Calculations on In2Te3 (C2/m, no. 12) with r²SCAN+rVV10 yield an E_exf per unit area of 14.4 meV/Å^2, an exfoliation energy E_exf of 69 meV per atom and a monolayer ionization energy of 5.06 eV.
Calculations on Bi2IrS4Br (C2/m, no. 12) with r²SCAN+rVV10 yield an E_exf per unit area of 42.4 meV/Å^2, an exfoliation energy E_exf of 227 meV per atom and a monolayer ionization energy of 5.16 eV.
Calculations on C7H5CuN4S (P2_1/c, no. 14) with r²SCAN+rVV10 yield an E_exf per unit area of 10.4 meV/Å^2, an exfoliation energy E_exf of 7 meV per atom, a monolayer ionization energy of 3.00 eV and a depth of the monolayer conduction band minimum below the vacuum level of 1.42 eV.
Calculations on SiSb (C2/m) with r²SCAN+rVV10 yield an E_exf per unit area of 16.7 meV/Å^2, an exfoliation energy E_exf of 64 meV per atom and a monolayer ionization energy of 5.35 eV.